DFT results

[WC] WRu6Al5 (Cmmm): calculated energy band gap = 0.00 eV